Simulation summary

formula & case & method & remark & energy relative to the starting structure at path length s = 0.35 Å [meV per 5-atom cell] & energy relative to the starting structure at path length s = 0.68 Å [meV per 5-atom cell] & energy relative to the starting structure at path length s = 1.02 Å [meV per 5-atom cell] & energy relative to the starting structure at path length s = 1.35 Å [meV per 5-atom cell] & energy relative to the starting structure at path length s = 1.69 Å [meV per 5-atom cell] & energy relative to the starting structure at path length s = 2.11 Å [meV per 5-atom cell] \\
\hline
monolayer AlGaSe3 in the α-In2Se3 structure with atomic sequence Se–Al–Se–Ga–Se from bottom to top & the polar form is the one with its fourfold metal below, uniform polarization reversal at fixed lattice, starting with the fourfold metal below and sixfold above, s is the path length over all atoms & r2SCAN+rVV10 & not checked against measurements & 2.2 & 6.3 & 8.2 & 3.1 & -7.0 & -16.4 \\